formula & symmetry & system & functional & remark & surface energy [J m-2] \\
\hline
TiMoCo & Ima2 & (010) surface, 11.7 Å film & EAM (force field) & - & 2.08 \\
LaAgAl$_3$ & I4mm, No. 107 & (100)-oriented surface, 13.1 Å thick film & PET-MAD-S 1.6 (machine-learned potential) & - & 1.19 \\
NbW$_2$Si$_6$ & C2/m, No. 12 & (100)-oriented surface, 12.0 Å thick film & PET-MAD-S 1.6 (machine-learned potential) & - & 2.09 \\
PbSnSSe & R3m, No. 160 & (11$\bar{2}$0)-oriented surface, 4.3 Å thick film & optB88-vdW & doubtful: it includes the strain energy of another functional's geometry & 0.33 \\
tetragonal zirconium trialuminide & - & (100)-oriented surface, 8.0 Å thick film & r2SCAN+D3(BJ) & - & 2.08 \\
Ga$_2$NP & P3m1, No. 156 & (11$\bar{2}$0)-oriented surface, 3.5 Å thick film & PBEsol+D3(BJ) & doubtful: it includes the strain energy of another functional's geometry & 0.94 \\
technetium & Fm$\bar{3}$m, No. 225 & (001)-oriented surface, 3.9 Å thick film & MACE-MPA-0 (machine-learned potential) & - & 2.67 \\
ordered In$_{0.5}$Ga$_{0.5}$P & P3m1, No. 156 & (11$\bar{2}$0)-oriented surface, 8.0 Å thick film & PET-MAD-S 1.6+D3(BJ) (machine-learned potential) & - & 0.78 \\